| compound | symmetry | case | theory | remark | result |
|---|---|---|---|---|---|
| MgHg2Te3(100) surface | I-4m2 | 6.9 Å film | WC | doubtful: it includes the strain energy of another functional's geometry | surface energy 0.3 J/m² |
| bismuth antimonide (BiSb) | R3m | (11-20) slab, 9.0 Å film | DFT (PBE) | - | surface energy 0.3 J/m² |
| ordered Si0.5Ge0.5 | Iba2 | neutral Ge(Si) defect, 32-atom cell, Si-rich | DFT (PBEsol) | - | formation energy -0.3 eV |
| bcc tungsten | - | Mo(W) defect, 1 in 32 | revPBE | doubtful: it includes the strain energy of another functional's geometry | substitution energy 0.0 eV |
| HfZrGeSi3N8 | Pm | - | DFT (PBE) | doubtful: it includes the strain energy of another functional's geometry | formation energy -0.8 eV per atom |
| ZnSn2O5 | Cmcm | - | DFT (PBE) | - | calculated smallest direct gap 1.165 eV |
| ZrNbN2 | Pmma | neutral N vacancy (next to 2 Nb and 4 Zr), 32-atom cell, from the pure elements | DFT (PBEsol) | - | formation energy 3.3 eV |
| CsCNO(010) surface | Pnma | 9.6 Å film | PBE+D4 | doubtful: it includes the strain energy of another functional's geometry | surface energy 0.1 J/m² |
| In2Ga2S3Se | P3m1 | Br(S) defect (site 3 of 3), 1 in 12 | PBE+D3(BJ) | - | substitution energy 0.8 eV |
| NiFe(001) surface | C2/m | 17.0 Å film | r2SCAN meta-GGA | - | work function 4.1 eV |
| PdPtTe2(11-20) surface | P-3m1 | 6.3 Å film | DFT (PBEsol) | - | density of states within about 0.2 eV of the Fermi level 0.463 states/eV per atom |
| Pt4GeSi3 | Pm | neutral Pt vacancy (site 1 of 4), 32-atom cell | r2SCAN meta-GGA | - | mean outward shift of the defect site's first shell of neighbours -0.110 Å; largest shift of a host atom 0.221 Å |